Within r2SCAN+rVV10, Mg2GeBr6 (P-31m) is found to have a C11 of 58.4 GPa, a C12 of 16.8 GPa, a C13 of 8.1 GPa, a C33 of 23.6 GPa, a C44 of 5.7 GPa and a C15 of 2.2 GPa.